compound, symmetry, method, average volume per atom [A^3/atom]
PdZr2Si2, Immm, DFT (PBEsol), 16.6
B3 beryllium telluride, -, MACE-MPA-0 (machine-learned potential), 23.2